When Pd2Mg2TeSeO12 [C2, #5] is calculated with HSE06 hybrid DFT, the mean bond length between the Mg site and its 6 nearest neighbours is 2.157 Å.
We ran r²SCAN+rVV10 on MgMnCl4 [P2/m] and found that its mean bond length between the Mg site and its 6 nearest neighbours is 2.499 Å.